AgInBr2 (R3m) (at 3 GPa) was studied in PBEsol, where its lattice constant a equals 3.753 Å, its cell length c equals 27.39 Å, its ρ_calc equals 5.701 g cm⁻³, its average nearest-neighbor distance equals 2.658 Å, its shortest bond length from Ag to its first coordination sphere equals 2.516 Å and its longest center-to-vertex distance in the Ag coordination polyhedron equals 2.641 Å.